Simulation summary

HfTiIr2Co2Ga2 (P-4m2), on the lattice of HfMnIr2Co2Ga2; PBEsol+DMFT; calculated band gap: 0.00 eV